Calculated properties

When a substitutional aluminum impurity (Al$_\text{C}$) in C (space group Fd$\bar{3}$m, no. 227) (charge 0, spin 1/2, about C3v symmetry, nucleus: C with 4 C at 1.53 to 1.55 Å, 2.34 Å from the atom with the most spin, mean of 3 alike) is calculated with r2SCAN on HSE06 geometries, the integrated spin magnetization in the atom's Voronoi volume is 0.038 electrons.